* corundum (Al2O3), Rh on the Al site, charge -1, spin 1/2, about C1 symmetry, nucleus: Al with 6 O at 1.82 to 2.03 Å, 2.76 Å from the atom with the most spin: PBEsol on HSE06 geometries (remark: the isotropic part lacks core polarization) isotropic hyperfine parameter a for ²⁷Al -4.15 MHz, ²⁷Al anisotropic hyperfine constant b (A∥ = a + 2b) 0.75 MHz
* w-AlN, O–Y complex (O_N–Y_Al), charge 0, spin 1/2, about C1 symmetry, nucleus: Al with 4 N at 1.87 to 1.90 Å, 3.09 Å from the atom with the most spin: DD-PBE0 on HSE06 geometries (remark: this charge is never the stable one; the isotropic part lacks core polarization) isotropic hyperfine parameter a for ²⁷Al 30.7 MHz, ²⁷Al anisotropic hyperfine constant b (A∥ = a + 2b) 1.39 MHz